Computed values

Within DFT-r2SCAN, Pb3Cd3Th2 (Pmmm, #47) is found to have an EFG tensor eigenvalue V_zz for Th of 2.00 ×10²¹ V/m², an asymmetry parameter η of the Th EFG tensor of 0.13, a magnitude of the Th quadrupole coupling constant of 151 MHz and a max. NQR freq. (Th) of 45.0 MHz.